Computed values

r²SCAN+rVV10 run on Pr(NH2SO3)3·2H2O (space group P-1) finished: effective electron mass at 8° to the a direction = 4.5 m_0, effective electron mass along a direction 12° from [010] = 6.1 m_0, me* (14° from c*) = 8.7 m_0
r²SCAN+rVV10 run on TlPbPO4 (space group P21/m) finished: effective electron mass m*e (∥ [10−1]) = 0.48 m_0, effective mass of electrons along the crystallographic b axis = 0.48 m_0, effective electron mass at 10° to the [101] direction = 0.68 m_0
r²SCAN+rVV10 run on RaCaBr4 (space group P2/c) finished: me* (7° from c*) = 0.35 m_0, me* perpendicular to that axis = 0.36 m_0
r2SCAN run on MgScGaS4 (space group Pnma) finished: effective mass of electrons along the crystallographic b axis = 0.70 m_0, electron effective mass along c = 1.1 m_0, me*[100] = 7.5 m_0